First-principles data

Compound; Case; Functional; Remark; Result
Ge(110) with adsorbed H covering the rest of the surface; band of the Si-H stretch of SiH3 bonded to Si (2 modes per cell) at the reacting site after the step Si2H6(g) → Si2H5* + H* (at two bonded surface atoms (bare Ge and bare Ge)), 1.4 nm² cell; r2SCAN+rVV10; the product may have lower forms; "harmonic wavenumber of the band's lowest mode 2195 cm-1; harmonic wavenumber of the band's highest mode 2217 cm-1"
hydroxylated α-Al2O3(0001) surface with 15.3 bridging OH groups per nm²; "band of the bend of OH bonded to two Al (the highest in wavenumber of 3 such; 8 modes per cell) at the reacting site before the step O-H* + MoOCl4 → O-MoOCl3* + HCl, 1.4 nm² cell"; r2SCAN+rVV10; "such values missed their lab check in r2SCAN+rVV10; less sure, as it couples to atoms that were held"; "harmonic wavenumber of the band's lowest mode 880 cm-1; harmonic wavenumber of the band's highest mode 971 cm-1; harmonic wavenumber (as seen by a field normal to the surface) 934 cm-1; harmonic wavenumber (as seen by a field parallel to the surface) 917 cm-1"
hydroxylated (-111) surface of monoclinic HfO2 with 2.3 terminal OH/nm² and 2.3 bridging OH/nm²; band of the C-H stretch of CH bonded to two C (5 modes per cell) at the reacting site after the step OH* + aniline → NHPh* + H2O, 1.3 nm² cell; r2SCAN+rVV10; "such values missed their lab check in r2SCAN+rVV10; the product may have lower forms"; "harmonic wavenumber of the band's lowest mode 3137 cm-1; harmonic wavenumber of the band's highest mode 3183 cm-1; harmonic wavenumber (as seen by a field normal to the surface) 3167 cm-1"
clean, 2×1-reconstructed (001) face of silicon; band of the antisymmetric Ge-H stretch of GeH3 bonded to Ge (2 modes per cell) at the reacting site after the step GeH4(g) → GeH3* + H* (at neighbouring atoms of two dimers in one row (bare Ge and bare Ge)), 2.4 nm² cell; r2SCAN+rVV10; the product may have lower forms; "harmonic wavenumber of the band's lowest mode 2152 cm-1; harmonic wavenumber of the band's highest mode 2162 cm-1; harmonic wavenumber (as seen by a field normal to the surface) 2154 cm-1; harmonic wavenumber (as seen by a field parallel to the surface) 2159 cm-1"
ZnO(0001) (wurtzite, hydroxylated, bridging OH 5.6/nm²); "band of the bend of OH bonded to three Zn (the higher in wavenumber of 2 such; 2 modes per cell) at the reacting site before the step O-H* + SiMe3(NMe2) → O-SiMe3* + HNMe2, 1.1 nm² cell"; r2SCAN+rVV10; "such values missed their lab check in r2SCAN+rVV10; the slab has an unscreened polarization field"; "harmonic wavenumber of the band's lowest mode 571 cm-1; harmonic wavenumber of the band's highest mode 592 cm-1"
OH-terminated α-cristobalite SiO2(101) with 4.9 single Si-OH groups per nm²; band of the rock of CH3 bonded to O (2 modes per cell) at the reacting site after the step O-H* + Hf(MeCp)2Me(OMe) → O-Hf(MeCp)2(OMe)* + CH4, 1.6 nm² cell; r2SCAN+rVV10; "such values missed their lab check in r2SCAN+rVV10; the product may have lower forms"; "harmonic wavenumber of the band's lowest mode 1170 cm-1; harmonic wavenumber of the band's highest mode 1190 cm-1"
H-passivated Si0.5Ge0.5(100)-2×1 surface with one H atom per dimer atom; band of the bend of GeH bonded to Ge and two Si (2 modes per cell) at the reacting site before the step Si-H* + Hf(NMe2)4 → Si-Hf(NMe2)3* + HNMe2, 1.2 nm² cell; r2SCAN+rVV10; one random arrangement of the alloy; "harmonic wavenumber of the band's lowest mode 558 cm-1; harmonic wavenumber of the band's highest mode 568 cm-1"
GaAs(100)-(2×2), ending in As dimers with one H each; "band of the bend of AsH bonded to As and two Ga (the lower in wavenumber of 2 such; 4 modes per cell), 1.3 nm² cell"; r2SCAN+rVV10; -; "harmonic wavenumber of the band's lowest mode 546 cm-1; harmonic wavenumber of the band's highest mode 554 cm-1"
AlN(0001), with OH on three in four of the top Al atoms and H2O on the rest; band of the rock of OH2 bonded to Al (3 modes per cell), 1.0 nm² cell; r2SCAN+rVV10; "the slab has an unscreened polarization field; noisy force constants"; "harmonic wavenumber of the band's lowest mode 1121 cm-1; harmonic wavenumber of the band's highest mode 1157 cm-1"
otherwise H-terminated Si0.25Ge0.75(001)-(2×1); band of the antisymmetric Ge-H stretch of GeH3 bonded to Si (4 modes per cell) at the reacting site after the step Ge2H6(g) → GeH3* + GeH3* (at the two atoms of one dimer (bare Si and bare Si)), 2.5 nm² cell; r2SCAN+rVV10; the product may have lower forms; "harmonic wavenumber of the band's lowest mode 2133 cm-1; harmonic wavenumber of the band's highest mode 2140 cm-1"
hydroxylated β-Ga2O3(010) surface with 5.8 terminal and 5.8 bridging OH groups per nm²; "band of the antisymmetric Ga-O stretch of OH bonded to two Ga (mixed with the skeletal bend at OH bonded to two Ga; Ga-O stretch of OH bonded to Ga; 8 modes per cell), 1.4 nm² cell"; r2SCAN+rVV10; "such values missed their lab check in r2SCAN+rVV10; noisy force constants; less sure, as it couples to atoms that were held"; "harmonic wavenumber of the band's lowest mode 571 cm-1; harmonic wavenumber of the band's highest mode 615 cm-1; harmonic wavenumber (as seen by a field normal to the surface) 584 cm-1; harmonic wavenumber (as seen by a field parallel to the surface) 591 cm-1"
β-Si3N4(0001) with NH2 and NH coverages of 6.0 and 6.0 nm⁻²; "band of the symmetric N-H stretch of weakly hydrogen-bonded NH2 bonded to Si (4 modes per cell) at the reacting site before the step N-MoF5* + NH3 → N-MoF4(NH2)* + HF (earlier: MoF6 binds at N-H and loses F as HF; one surface proton had also moved), 1.5 nm² cell"; r2SCAN+rVV10; such values missed their lab check in r2SCAN+rVV10; "harmonic wavenumber of the band's lowest mode 3472 cm-1; harmonic wavenumber of the band's highest mode 3538 cm-1; harmonic wavenumber (as seen by a field normal to the surface) 3495 cm-1; harmonic wavenumber (as seen by a field parallel to the surface) 3522 cm-1"
H-passivated 4H-SiC(0001) with one H per top-layer Si atom; band of the bend of SiH bonded to three C (24 modes per cell), 1.0 nm² cell; r2SCAN+rVV10; -; "harmonic wavenumber of the band's lowest mode 768 cm-1; harmonic wavenumber of the band's highest mode 827 cm-1"
hydroxylated MgO(111), with 13.1 bridging OH per nm²; band of the Mg-O stretch of OH bonded to three Mg (2 modes per cell) at the reacting site after the step O-H* + MoO2Cl2 → O-MoO2Cl* + HCl, 0.9 nm² cell; r2SCAN+rVV10; "such values missed their lab check in r2SCAN+rVV10; the product may have lower forms; less sure, as it couples to atoms that were held"; "harmonic wavenumber of the band's lowest mode 478 cm-1; harmonic wavenumber of the band's highest mode 482 cm-1"
hydroxylated rutile SnO2(110), with 4.7 terminal OH and 4.7 bridging OH per nm²; "band of the bend of OH bonded to two Sn (the lower in wavenumber of 2 such; 6 modes per cell), 1.3 nm² cell"; r2SCAN+rVV10; such values missed their lab check in r2SCAN+rVV10; "harmonic wavenumber of the band's lowest mode 1005 cm-1; harmonic wavenumber of the band's highest mode 1037 cm-1"
clean Ru(0001) surface; band of the antisymmetric Ru-O stretch of O bonded to three Ru (4 modes per cell) at the reacting site after the step O2 → O* + O* (O2 dissociates at its O-O bond), 1.0 nm² cell; r2SCAN+rVV10; "such values missed their lab check in r2SCAN+rVV10; the product may have lower forms"; "harmonic wavenumber of the band's lowest mode 392 cm-1; harmonic wavenumber of the band's highest mode 441 cm-1"
OH-terminated monoclinic ZrO2(-111) (4.5 bridging OH nm⁻²); band of the umbrella of CH3 bonded to Si (3 modes per cell) at the reacting site after the step O-H* + SiMe3(NMe2) → O-SiMe3* + HNMe2, 1.3 nm² cell; r2SCAN+rVV10; "such values missed their lab check in r2SCAN+rVV10; the product may have lower forms"; "harmonic wavenumber of the band's lowest mode 1262 cm-1; harmonic wavenumber of the band's highest mode 1276 cm-1; harmonic wavenumber (as seen by a field normal to the surface) 1274 cm-1; harmonic wavenumber (as seen by a field parallel to the surface) 1265 cm-1"
clean Mo(110) surface; band of the antisymmetric C-H stretch of CH3 bonded to C (2 modes per cell) at the reacting site after the step EtSH → SEt* + H* (EtSH dissociates at a bond to H), 1.1 nm² cell; r2SCAN+rVV10; "such values missed their lab check in r2SCAN+rVV10; the product may have lower forms"; "harmonic wavenumber of the band's lowest mode 3088 cm-1; harmonic wavenumber of the band's highest mode 3093 cm-1"
clean Si0.75Ge0.25(001)-2×1; "band of the rock of GeH3 bonded to Si (mixed with the motion of the slab's own bonds; 2 modes per cell) at the reacting site after the step GeH4(g) → GeH3* + H* (at the two atoms of one dimer (bare Si and bare Si)), 2.4 nm² cell"; r2SCAN+rVV10; the product may have lower forms; "harmonic wavenumber of the band's lowest mode 467 cm-1; harmonic wavenumber of the band's highest mode 477 cm-1"
saturated GaN(10-10) with one Ga–NH2 bond per topmost Ga and one N–H bond per topmost N; "band of the rock of NH2 bonded to Ga (mixed with the wag of NH2 bonded to Ga; 6 modes per cell), 1.0 nm² cell"; r2SCAN+rVV10; -; "harmonic wavenumber of the band's lowest mode 847 cm-1; harmonic wavenumber of the band's highest mode 856 cm-1"